Simulation summary

At the TASK level, N on O's site with added H near the interface of amorphous HfO2 on amorphous InGa3Zn2O8 (6.4 Å into the amorphous InGa3Zn2O8 from interface 1) (remark: one site in one model; a metastable level in HSE06; the passivant doesn't stay bonded at the defect; its depth differs with its charge; the same calculation in HSE06 missed its lab check) shows an Et − Ev (+1/0), a-InGa₃Zn₂O₈ of 0.05 eV.
At the TASK level, an O vacancy near the interface of amorphous Al2O3 on amorphous InGa3Zn2O8 (1.6 Å into the amorphous InGa3Zn2O8 from interface 2, at a site bonded to 1 Ga + 2 Zn) (remark: one site in one model; a metastable level in HSE06; the same calculation in HSE06 missed its lab check) shows an Et − Ev (+1/0), a-InGa₃Zn₂O₈ of 1.70 eV.